First-principles data

Task: estimate the r²SCAN result for CoSi₃P₃ [Cm].
Answer: E_form -0.31 eV/atom

Task: estimate the r2SCANh result for GaInAg₂O₄ [P3̄m1].
Answer: theoretical Eg 1.63 eV

Task: estimate the r²SCAN result for Zn₃IrBa [Imma].
Answer: E_form -0.41 eV/atom

Task: estimate the r²SCAN result for the (0 0 1) surface of V₄BaO₁₀ [C2/m].
Answer: ionization energy 5.45 eV

Q: What does r2SCAN+rVV10 give for the (101̄1) surface of LaSi₂ (lanthanum disilicide) [P6/mmm]?
A: The E_surf is 0.88 J/m².

Q: What does r²SCAN give for Li2SiSe2S [Cmc21]?
A: The net magnetization is 0.00 μB/atom.

Task: estimate the r²SCAN result for LaIrSi-type PtBaAs.
Answer: E_form -1.16 eV/atom

Task: estimate the r²SCAN result for CaSi2S5 [C2/m].
Answer: bulk modulus K 15 GPa

Task: estimate the r²SCAN result for GaPtNi₂ [I4̄m2].
Answer: E_form -0.36 eV/atom

Q: What does r2SCAN+rVV10 give for InHgTlTe₄ [I4̄]?
A: The theoretical Eg is 0.40 eV.

Task: estimate the r2SCANh result for BeMg₁₁Si₁₂SbAs₂₃ [P1].
Answer: theoretical density 3.68 g/cm3 and energy relative to the most stable decomposition products 21 meV per atom

Q: What does r2SCAN+rVV10 give for KMg3Ti2Sb3O15 [P-3]?
A: The V/N is 11.6 Å3/atom.

Q: What does r²SCAN give for Ga₂Cu₂Ca [I4/mmm]?
A: The E_form is -0.33 eV/atom.

Q: What does PBE0 give for Ga₃ScO₆ [R3]?
A: The theoretical minimum direct energy gap is 6.06 eV, the theoretical band gap including spin-orbit coupling is 5.91 eV and the theoretical density is 5.75 g/cm3.

Task: estimate the r2SCAN+rVV10 result for Hg₂AgYCaSrO₆ [P2₁/m].
Answer: V/N 16.8 Å3/atom

Q: What does r2SCAN+rVV10 give for Cu₂KSiSe₄ [I4̄2m]?
A: The E_form is -0.55 eV/atom.

Task: estimate the r²SCAN result for Ba2Ac3As2S3 [I4/mmm].
Answer: net magnetization 0.00 μB/atom

Task: estimate the r2SCAN+rVV10 result for ZnN₄H₈Cl₂ [C2/m].
Answer: bulk modulus K 33 GPa

Task: estimate the r2SCAN+rVV10 result for CdCuLiSiSe₂S₂ [C2].
Answer: shear modulus 23 GPa and Young's modulus E 61 GPa

Task: estimate the r²SCAN result for Bi16CuZr15O56 [P1].
Answer: theoretical density 7.28 g/cm3, energy relative to the most stable decomposition products 46 meV per atom and cohesion energy 5.71 eV/atom

Q: What does r2SCAN+rVV10 give for AlGaTl₂Te₄ [I4̄2m]?
A: The net magnetization is 0.00 μB/atom.

Q: What does r²SCAN give for LiSrCaAlSbSe2 [R-3m]?
A: The theoretical density is 3.95 g/cm3, the energy relative to the most stable decomposition products is 33 meV per atom and the cohesion energy is 3.89 eV/atom.

Task: estimate the r2SCAN+U, with HSE06's ε∞ result for TaNiNdCaO₆ [P2₁].
Answer: static dielectric constant 18.8

Task: estimate the HSEsol result for SnZr₂Zn₁₁Ba₁₂S₂₈ [Fmm2].
Answer: theoretical minimum direct energy gap 1.88 eV and theoretical density 4.55 g/cm3